Task: estimate the r2SCAN on HSE06 geometries result for the point defect Taᵢ in α-Al₂O₃ (net charge +2, spin state S = 1/2, defect symmetry ~Ci) (remark: this charge is never the stable one).
Answer: summed spin population Σρ(Al) 0.04 electrons, summed spin population Σρ(O) 0.28 electrons and summed spin population Σρ(Ta) 0.68 electrons

Q: What does r2SCAN on HSE06 geometries give for B on Al's site next to Ga on Al's site in wurtzite AlN in P63mc (charge +1, spin 1/2, about C1 symmetry)?
A: The summed spin population Σρ(Al) is 0.01 electrons, the summed spin population Σρ(B) is 0.00 electrons, the summed spin population Σρ(Ga) is 0.00 electrons and the summed spin population Σρ(N) is 0.99 electrons.